Calculated properties

Compound, Space group, Case, Method, Remark, Result
monoclinic HfO2, P21/c, "Ta on Hf's site next to interstitial H, charge +1, spin 1/2, about C1 symmetry, nucleus: Hf with 7 O at 2.04 to 2.24 Å, 3.41 Å from the atom with the most spin", r²SCAN on HSE06 geometries, hardly checked against measurements for such a metal; this charge is never the stable one; the isotropic part lacks core polarization, isotropic ¹⁷⁷Hf hyperfine coupling a 7.80 MHz; axial ¹⁷⁷Hf hyperfine coupling b (A∥ = a + 2b) -0.17 MHz
ferroelectric lithium tantalate, -, Ni-for-Ta substitution (NiTa), r²SCAN with HSE06 band edges, a further charge may be stable; this method missed its lab check, lowest stable charge -3 e
wurtzite ZnO, P63mc, "N on O's site next to interstitial H, net spin 1 μB at charge +1 and 0 μB at charge 0, in a metastable form at charge 0", DFT-HSE06, such energies were too low in their lab check, vertical emission energy if radiative (electron capture at charge +1) 1.07 eV; vertical photoionization energy (hole release from charge +1) 1.47 eV
CH₃CHI* on tmm-precovered Ru(0001) (2.9 tmm/nm²), -, "1.02 nm² cell, tmm: trimethylenemethane", rev-vdW-DF2, this method missed its lab check on clean surfaces, "formation energy (against CH4(g), HI(g) and H2(g)) 1.63 eV; change in adsorption energy from the clean surface (positive if weaker) -0.26 eV"
a single Hf adatom at a close-packed step of Ir(100), -, -, transition-state theory on RPBE with r²SCAN+rVV10's prefactor, "the same calculation in r2SCAN+rVV10 missed its lab check on barriers; the prefactor is assumed, and may be tenfold off", rate per path of descending the step by exchange (25 °C) 2.4e-12 s⁻¹; rate per path of descending the step by exchange (100 °C) 1.5e-07 s⁻¹; rate per path of descending the step by exchange (250 °C) 0.047 s⁻¹; rate per path of descending the step by exchange (400 °C) 52 s⁻¹
crystalline InGaZnO₄ (R3m) containing 4.9×10²⁰ cm⁻³ of substitutional W on 4% of the Zn positions, -, "Ga and Zn in separate layers, periodic neutral dopants, undoped r2SCAN lattice, site symmetry 3m, no SOC", DFT-r2SCAN, not checked against measurements, share of the conduction band edge on W 0.3 %; spin splitting of the conduction band edge (minority minus majority) 0.014 eV
pristine anatase TiO₂(101), -, "ordered monolayer of the phosphonic acid C6H6F9O3P (R-PO(OH)2 → RPO3H* + H*, R = 1H,1H,2H,2H-perfluorohexyl, H* on a surface anion), grafting density 3.45 molecules/nm², 2 per simulation cell", optB88-vdW on rev-vdW-DF2 geometries, not checked against measurements, "reaction energy per molecule (from the uncoated surface and the gas, negative if favourable) -3.01 eV"
tetragonal TiAlN₂, #141, "migration of the Cl interstitial, Cl on the N site with that N atom displaced, fastest direction, in the (001) plane, 1 bar Cl₂, dilute limit, no compound formation", PBEsol + harmonic transition-state theory on rescaled r²SCAN geometries and vibrations, "not checked against measurements; the small cell strains the interstitial, raising its energy; the small cell strains the saddle, raising its energy; a lower path may have been missed", log10 of the permeability in atoms/(m s) (100 °C) -127.4; log10 of the permeability in atoms/(m s) (400 °C) -63.1; log10 of the permeability in atoms/(m s) (800 °C) -33.2
wurtzite gallium nitride, -, "Fe-for-Ga substitution complexed with a Li-for-Ga substitution (FeGa–LiGa), charge -2, spin 5/2, about Cs symmetry, nucleus: Ga with 4 N at 1.93 to 1.96 Å, 3.18 Å from the atom with the most spin, mean of 2 alike", r²SCAN on HSE06 geometries, the isotropic part lacks core polarization; in a test radical the isotropic part was over 25% off the all-electron value, isotropic ⁶⁹Ga hyperfine coupling a 7.70 MHz; axial ⁶⁹Ga hyperfine coupling b (A∥ = a + 2b) 0.82 MHz
H at the coincidence interface of Cu(111) with two sheets of 2H-MoS2, -, "one solute atom per 1.04 nm², matched at 19:12 surface cells, rotated by 6.6°, MoS2 strained by -0.2% and -0.2%", r²SCAN+rVV10, "the same calculation in r2SCAN missed its lab check; an idealized interface, with no sites tried inside the MoS2", Rice-Wang change in the work of separation per solute atom (negative if embrittling) (solute on the Cu fracture surface) -0.71 eV; change in the work of separation per area (solute on the Cu fracture surface) -0.11 J/m²
oxidation by aqueous H₂SO₅ of the Si–Si bond in silicon modeled as a Si(SiH₃)₂F–SiH₃ cluster, -, "microsolvated by 3 additional waters, 1 M etchant with its components preassociated, oxidation via a stepwise route", PBE0-D3(BJ)/SMD//B3LYP-D4, this method missed its lab check, "Gibbs energy barrier at 25 °C (largest rise from the reactants or any minimum reached first) 98.4 kJ/mol; log10 of the Eyring rate per bond in s⁻¹ (25 °C, 1 mol/L of preassociated etchant) -4.5"
amorphous gallium zinc oxide with an atomic Ga:Zn ratio of 1:2, -, "Ga atom (with a share of the trapped electrons; neighbours O at 1.86, 1.92 and 1.96 Å; nearest metal Ga at 2.48 Å; 1.73 Å from the defect) at an O vacancy (charge 0; the missing O was bonded to 3 Ga; nearest metals Ga at 1.4 Å, Ga at 1.7 Å, Ga at 2.4 Å, Zn at 3.4 Å and Zn at 3.7 Å)", HSE06 on r²SCAN geometries, "such values missed their lab check; a learned potential made the glass; includes a lasting rearrangement of the glass; the sign means little, as η is near 1", quadrupole coupling C_Q of ⁷¹Ga 23.2 MHz; field-gradient asymmetry η 0.95
amorphous Ga2O3, -, "Ga atom (bonded to 4 O; 3.19 Å from the defect) at interstitial H (charge -1; as a hydroxyl; nearest metals Ga at 2.5 Å, Ga at 2.6 Å, Ga at 2.9 Å, Ga at 3.2 Å and Ga at 3.2 Å)", HSE06 on r²SCAN geometries, such values missed their lab check; a learned potential made the glass; it may ionize in a larger cell; metals trap two of the electrons, quadrupole coupling C_Q of ⁷¹Ga -15.3 MHz
amorphous Ga-Zn oxide (Ga:Zn = 1:5), -, "H atom (of a hydroxyl; nearest O at 0.975 and 2.20 Å; its O has Zn at 1.94 Å (which has 4 O), Zn at 2.02 Å (4 O), Zn at 2.12 Å (4 O)) at an O vacancy holding two H (charge +2; as one H on metal and a hydroxyl; the missing O was bonded to 1 Ga and 3 Zn; nearest metals Ga at 1.7 Å, Zn at 2.1 Å, Zn at 2.1 Å, Zn at 2.3 Å and Zn at 3.4 Å)", HSE06 on r²SCAN geometries, "such values missed their lab check, which had only other elements; a learned potential made the glass", quadrupole coupling C_Q of ²H 0.270 MHz; field-gradient asymmetry η 0.04
"amorphous Si2N2O with 1.7 NH2, 3.4 OH and 3.4 NH per nm²", -, "etch step (*O)2Si(OH)2 + H2O(g) + H2O(g) → (*O)Si(OH)3 + *OH + H2O(g) (H2O breaking the Si-O back bond, with a second H2O as the proton's relay; once the site has reacted with 1 H2O), at the Si that starts bonded to O at 1.61, O at 1.62, O at 1.64 and O at 1.65 Å, whose 1.65 Å bond breaks, 1.18 nm² cell", r²SCAN+rVV10, "its edge-sharing tetrahedra may be unusually reactive; one patch of a glass that a learned potential made; one site of one small amorphous model; the reference surface relaxed to a lower form; the surface is metastable, as it has a lower form", zero-point correction to the reaction energy (from the separated reactants to the separated products) 0.08 eV
Pca2₁ Hf₀.₅Zr₀.₅O₂ with 6.25% La on cation sites and 3.12% H on anion sites, -, "fully relaxed, one Hf₁₅Zr₁₅La₂O₆₂H₂ SQS, uniform switching through the tetragonal P4_2/nmc structure", r²SCAN+rVV10, this method missed its lab check; real films switch at far lower fields, intrinsic coercive field from the path's steepest slope (forward) 13.4 MV/cm; intrinsic coercive field from the path's steepest slope (backward) 8.3 MV/cm
α-niobium dioxide, -, "F-for-O substitution (FO), 16f site, 3-fold Nb coordination, ⟨d⟩ = 2.08 Å", DD-RSH-CAM, this charge state isn't settled, "distance from the F atom to its nearest neighbour, Nb (charge -1) 2.16 Å; displacement of the F atom from the lattice site (charge -1) 0.08 Å"
amorphous In-Ga-Zn-O (In:Ga:Zn = 2:1:1), -, nearest metal to an H on metal at an O vacancy holding one H (charge +1), LAK ΔSCF on r²SCAN geometries, not checked against measurements; a learned potential made the glass; some sites include a lasting rearrangement of the glass, scatter (1σ) of the core-level In 3d binding-energy shift (over 9 sites where that is In) 0.22 eV; scatter (1σ) of the core-level Zn 2p binding-energy shift (over 7 sites where that is Zn) 0.24 eV
wurtzite AlN, P63mc, "As on Al's site, net spin 1 μB at charge -3 and 0 μB at charge -4", DFT-HSE06, "one charge is never the lowest (negative U); an unsure charge correction; such barriers missed their lab check, and real ones can be far lower", classical capture barrier from the configuration-coordinate curves (electron capture at charge -3) 0.19 eV; Marcus capture barrier (electron capture at charge -3) 0.19 eV
"InN (hexagonal, P63mc) with 6.25% Ge occupancy on the In site (2.0×10²¹ cm⁻³)", -, "periodic doping, neutral charge state, lattice vectors held at pristine r2SCAN values, 3m symmetry at the dopant", DFT-r2SCAN, not checked against measurements, mean nearest-neighbor distance of Ge 1.941 Å; shortest nearest-neighbor distance of Ge 1.919 Å; longest nearest-neighbor distance of Ge 1.948 Å; displacement of Ge from the lattice site 0.02 Å; mean nearest-neighbor distance of the replaced atom in the undoped host 2.163 Å
cubic Al (aluminum), #225, "Ti randomly substituted for Al, c = 12.0/100 per lattice site, no phonons, direction-averaged", LDA + Kubo-Greenwood on PBEsol geometries, -, residual resistivity 67.6 μΩ cm; residual resistivity per defect concentration 5.6 μΩ cm per % of sites
bixbyite indium oxide, -, "Ga-for-In substitution complexed with a N-for-O substitution (GaIn–NO), charge 0, spin 1/2, on the In site with 6 O at a mean 2.19 Å, about C1 symmetry, nucleus: In with 5 O at 2.10 to 2.22 Å and 1 N at 2.49 Å, 2.49 Å from the atom with the most spin", r²SCAN on HSE06 geometries, the isotropic part lacks core polarization, isotropic ¹¹⁵In hyperfine coupling a -224 MHz; axial ¹¹⁵In hyperfine coupling b (A∥ = a + 2b) 11.9 MHz
gaseous MoCl3F, -, -, ωB97M-V//ωB97X-D3(BJ), -, ground-state spin multiplicity 3
clean (110) InP, -, "reaction Si2H6(g) → SiH3* + SiH3* (dissociative adsorption; SiH3 goes to the In atom and SiH3 to the P atom) at two top atoms that face each other across a trough (bare In and bare P), slab area 1.47 nm² per cell", r²SCAN+rVV10, charges from the smooth valence density, total Bader charge of the atoms that came from the gas (at the transition state) 0.03 e; total Bader charge of the atoms that came from the gas (with the products adsorbed) 0.41 e
α-cristobalite SiO₂(101) surface with 4.9 single silanol groups per nm², -, "band of the symmetric Si-C stretch of CH3 bonded to Si (mixed with the symmetric Si-O stretch of O bonded to two Si; one mode per cell) at the reacting site before the step O-SiMe3* + [AlMe2(OiPr)]2 → O-Al2Me3(OiPr)2* + SiMe4 (earlier: SiMe3(NMe2) binds at O-H and loses NMe2 as HNMe2), supercell cross-section 1.6 nm²", DFT-PBEsol, "such values missed their lab check in r2SCAN+rVV10; less sure, as it couples to atoms that were held", harmonic wavenumber 586 cm-1
Si(110) covered with hydrogen except at the reacting site, -, "band of the Si-H stretch of SiH bonded to three Si (one mode per cell) at the reacting site after the step Ge2H6(g) → Ge2H5* + H* (at two bonded surface atoms (bare Si and bare Si)), supercell cross-section 1.3 nm²", rev-vdW-DF2, not checked against measurements; the product may have lower forms, "infrared intensity (per cell, field normal to the surface) 7.6 km/mol"
the aqueous equilibrium [Zr(OH)4(H2O)2] + C6H5NO2 ⇌ [Zr(C6H4NO2)(OH)3(H2O)] + 2 H2O, -, "ligand, in any protonation state: picolinate", ωB97M-V/SMD//B3LYP-D4 with 12 explicit outer waters, "not checked against measurements, and ωB97M-V/SMD's mean absolute error on binding constants is 2.5 log units", log10 of the equilibrium constant at 25 °C 7.0; standard Gibbs energy of reaction at 25 °C -40.0 kJ/mol
gaseous P(NEt2)2(OH), -, name: bis(diethylamino)(hydroxy)phosphine, G0W0@ωB97X-D3(BJ)//ωB97X-D3(BJ), -, "binding energy of occupied level 19 (counted from the highest, with levels of like energy grouped) 18.1 eV; binding energy of occupied level 20 (counted from the highest, with levels of like energy grouped) 19.1 eV"
"fully H-passivated, Si-terminated 4H-SiC(0001), one H per top Si", -, "recoil ejection of C from the surface, initial kinetic energy 21.06 eV on the C atom 2.10 Å beneath the highest atom (C-Si bonds to the surface: 4), velocity 50° from the outward normal at a random open azimuth, 0.98 nm² cell, 0 K, one trajectory", r²SCAN molecular dynamics, -, gain in potential energy (at 4.67 fs) 6.61 eV; gain in potential energy (at 10.02 fs) 9.43 eV; gain in potential energy (at 16.2 fs) 10.61 eV; gain in potential energy (at 22.5 fs) 12.53 eV; gain in potential energy (at 28.93 fs) 14.23 eV; gain in potential energy (at 37.51 fs) 14.66 eV
hydroxylated (-111) surface of monoclinic ZrO₂ with 4.5 bridging OH groups per nm², -, "N atom (in C9H17N2O3Zr; bonded to 2 C and Zr, and to Zr of the surface; one of 2 alike) of the adsorbed product of the step O-Zr(C5H5)(NMe2)2* + O3 → O-Zr(C5H5)(NMe2)(NMeCH2-OOOH)* (earlier: ZrCp(NMe2)3 binds at O-H and loses NMe2 as HNMe2), surface coverage 0.75 nm⁻²", HSE06 ΔSCF on r²SCAN+rVV10 geometries, not checked against measurements; the product may have lower forms, "core-level N 1s binding-energy shift (relative to N bonded to 2 C and Zr in gaseous ZrCp(NMe2)3, a mean over 3 such atoms) -0.01 eV"
wurtzite beryllium oxide, -, "F-for-O substitution complexed with the H interstitial (F_O–Hᵢ), charge state 0, Cs symmetry", DFT-r2SCAN, -, mean distance from H to 2 Be neighbours (for the defect's H) 1.379 Å; mean distance from F to 2 Be neighbours (for the defect's F) 1.561 Å; net spin moment 0 μB
amorphous indium gallium oxide with an atomic In:Ga ratio of 1:1, -, "O atom (bonded to 3 In; 3.18 Å from the defect) at an O vacancy holding two H (charge +2; as one H on metal and a hydroxyl; the missing O was bonded to 2 In and 2 Ga; nearest metals Ga at 2.0 Å, In at 2.3 Å, Ga at 2.3 Å, In at 3.0 Å and In at 3.3 Å)", LAK on r²SCAN geometries, "such values missed their lab check; a learned potential made the glass; the sign means little, as η is near 1", quadrupole coupling C_Q of ¹⁷O 2.88 MHz